DFT results

1. Y2Au3AgGa4 in P-4m2: rMS-RPBEl density of states within about 0.4 eV of the Fermi energy 0.443 states/eV per atom